Computed values

Cl-covered Au(100) at a coverage of 8.9 Cl atoms/nm², starting from the clean surface, reaction 1/2 Cl2(g) → Cl(surface), cell area 1.34 nm² / rev-vdW-DF2//r2SCAN+rVV10 (remark: r2SCAN+rVV10 missed its lab check; a rebuilt layer, which a real surface needn't reach) / average reaction energy from zero to this coverage: -0.96 eV / mean energy change of the reaction on going from 5.9 nm⁻² to this coverage: -0.41 eV
rearranged amorphous Si$_{3}$N$_{4}$ with F and NH, one impact of a neutral 25 eV He atom, 0° incidence (along the normal), aimed 0.1 Å from the top Si atom, passing an F 0.6 Å above the top at 0.69 Å and an Si 0.8 Å below the top at 0.10 Å, slab temperature 0 K, depths from the uppermost host atom, positive into the slab / r2SCAN molecular dynamics (remark: one trajectory, not a mean; a learned potential made the glass) / lattice kinetic energy of the slab at time 11 fs: 4.63 eV / lattice kinetic energy of the slab at time 13.3 fs: 4.76 eV / lattice kinetic energy of the slab at time 23.9 fs: 8.82 eV / lattice kinetic energy of the slab at time 36.4 fs: 6.68 eV / lattice kinetic energy of the slab at time 44.9 fs: 5.59 eV / lattice kinetic energy of the slab at time 56.1 fs: 4.28 eV
OsAl (space group Pm$\bar{3}$m), freestanding 1.48-nm-thick (110)-oriented thin film, conduction along [001] at 300 K, 7 atomic planes thick / r2SCAN meta-GGA (remark: not checked against measurements) / ballistic-limit G/W: 21.9 G₀/nm / ballistic Landauer conductance per cross-sectional area G/A: 1.14 ×10¹⁵ S/m² / ballistic conductance per unit area normalised by its bulk value: 0.909 / bulk-normalized conductivity (CRTA, same τ as bulk): 0.708
substitutional silicon defect (Si_C) near the SiO$_{2}$-on-SiC interface (4H polytype, (11$\bar{2}$0) plane), 2.0 Å past interface 1 into 4H-SiC, position bonded to 4 silicon atoms / HSE06 hybrid DFT (remark: one site in one model; includes a wider rearrangement of the stack; this method missed its lab check) / position of the +2/+1 charge transition level relative to the valence-band maximum of 4H-SiC: 0.73 eV / (+2/+1) level below E$_{C}$ of 4H-SiC: 2.40 eV / Fermi level above the amorphous SiO$_{2}$ VBM at which charge states +2 and +1 have equal formation energy: 3.13 eV / E$_{CBM}$(a-SiO$_{2}$) − ε(+2/+1): 4.34 eV / position of the +1/0 charge transition level relative to the valence-band maximum of 4H-SiC: 0.73 eV / (+1/0) level below E$_{C}$ of 4H-SiC: 2.40 eV
gaseous AlMe2(NSi2H6), name: (disilylamido)dimethylaluminium / binary-encounter-Bethe (BEB) theory on G0W0 levels//ωB97X-D3(BJ) (remark: not checked against measurements) / E(σ$_{max}$) for electron-impact ionization: 65 eV
organosilicate glass (SiCOH) with one methyl group to three Si (modelled as Si30C10O55H30), reaction Si-CH3 + HBr → Si-Br + CH4 of one molecule with one Si-CH3 bond, at one 1.83 Å bond picked as typical, with the attacked Si bonded to 3 O and 1 C, and the leaving C to 3 H and 1 Si at angles of 110°, 111° and 111° to the bond / r2SCAN+rVV10 (remark: barely checked against measurements; the glass is a bond-switching model; probably about 0.2 eV too low, to judge by coupled cluster on molecules) / saddle-point energy (isolated molecule + pristine glass taken as zero): 1.74 eV / barrier height from the molecule's lowest-energy configuration adjacent to the bond: 1.89 eV
bare AlN(10-10), Si atom (in Cl2HSi; bonded to H and 2 Cl, and to N of the surface) of reacted SiHCl3 (split into Cl2HSi (on Al and N) and Cl (on Al)), coverage 1.08 per nm² / PBEsol ΔSCF on r2SCAN+rVV10 geometries (remark: not checked against measurements; other products may be lower) / Si 2p3/2 core-level shift relative to Si bonded to H and 3 Cl in gas-phase SiHCl$_{3}$: -1.98 eV
m-hafnium oxide, Ti–Li complex (Ti$_{Hf}$–Li$_{i}$), charge +1, atom: Li with 5 O at 1.84 to 2.13 Å, 1 Ti at 2.37 Å and 2 Hf at 2.65 to 2.84 Å, part of the defect / HSE06 ΔSCF on r2SCAN geometries (remark: such values missed their lab check, which had only other elements) / Li 1s core-level binding energy shift relative to substitutional Li on the Hf site in charge state -3: 0.95 eV
bare (110)-oriented tantalum surface, C atom (in C14H17Ru; bonded to H and 2 C, and to 3 Ta of the surface) of reacted Ru(EtCp)2 (split into C14H17Ru (on Ta) and H (on Ta)), surface coverage 0.81 nm⁻² / RPBE ΔSCF on r2SCAN+rVV10 geometries (remark: not checked against measurements; other products may be lower) / core-level C 1s binding-energy shift (relative to C bonded to H, 2 C and Ru in gaseous Ru(EtCp)2, the higher in binding energy of 2 such, after adding the adsorbate-free surface's work function): -0.57 eV
3C-SiC (space group F-43m) doped with 1.5×10²¹ cm⁻³ Pb occupying 3.12% of the C sites, periodically repeated neutral dopants, lattice constants fixed at the undoped r2SCAN values, no SOC / LAK on r2SCAN geometries (remark: not checked against measurements; the valence band edge is ill-defined) / computed band center of the Pb p-derived in-gap state above the valence band edge: 0.98 eV / computed bottom of the Pb p level in the gap, above the valence band edge: 0.62 eV / computed upper edge of the Pb-p gap band vs. VBM: 1.27 eV / electron occupancy of the Pb p-derived defect level in the gap: 100 % / Pb character of the Pb p-like in-gap state: 32 %
the reaction H2* → 2 H* on Al-terminated RuAl(100) precovered with 22.3 O per nm², 1.07 nm² cell / rev-vdW-DF2 (remark: not checked against measurements; the surface itself rearranges; may include a further rebuilding of the surface) / ΔE$_{rxn}$ (species adsorbed separately): 0.02 eV
Ge monovacancy near the interface between Al$_{2}$O$_{3}$ and Ge(001), 0.6 Å into the Ge from interface 1, the upper (001) face of Ge against Al2O3, at a site bonded to 2 Ge + 2 O, Fermi level at the VBM of Ge, against Ge / HSE06 hybrid DFT (remark: one site in one model; includes a wider rearrangement of the stack; its rebonding leaves an atom further out short of a bond; not converged with the cell's size; not checked against measurements) / defect formation energy in charge state 0: 1.90 eV
one Re atom on free-standing monolayer GaS with one S vacancy in the upper face, where it lands from below / r2SCAN+rVV10 / electrons lost by Re according to Bader charge analysis: 0.60 e / Hirshfeld atomic spin moment, Re: 5.13 μ_B / spin moment of the whole cell (N↑ − N↓): 5 μ_B / minimum Re–S distance: 2.66 angstrom
monoclinic ZrO2 (space group P21/c), La on Zr's site next to Nb on Zr's site, in its lowest form at each charge / HSE06 hybrid DFT (remark: the pair may not be bound; the supercell may bias an open shell's anisotropy; it may have changed its form; not checked against measurements) / change in defect formation energy at -2% biaxial strain in the (001) plane for charge state -2, with the Fermi level at the VBM: 613 meV
the first transition state in the aqueous cleavage of the Si-O bond of Si(OSiH3)(OH)F-OSiH3 (a cluster model of SiO2) by HF with H3PO4, 3 further explicit waters, etchant at 1 mol/L, its parts already together, associative path; at this point: Si-F forms and H transfer / B3LYP-D4/C-PCM / Si–O_LG distance (LG: leaving group): 1.625 angstrom / magnitude of the unstable-mode frequency: 229 cm⁻¹ / d(Si–F) of the forming bond: 2.198 angstrom / attack angle relative to the bond to the leaving group: 82 degrees
amorphous Ga-Zn oxide (Ga:Zn = 2:1), O atom (neighbours Ga at 1.81 Å (which has 4 O), Ga at 1.84 Å (5 O), Zn at 2.06 Å (4 O); 3.53 Å from the defect) at an O vacancy (charge 0; the missing O was bonded to 2 Ga and 1 Zn; nearest metals Ga at 1.4 Å, Ga at 1.6 Å, Zn at 2.4 Å, Ga at 3.1 Å and Ga at 3.3 Å) / r2SCAN ΔSCF (remark: not checked against measurements; a learned potential made the glass) / XPS chemical shift ΔE$_{b}$ of the O 1s level relative to its mean in the defect-free film: -0.49 eV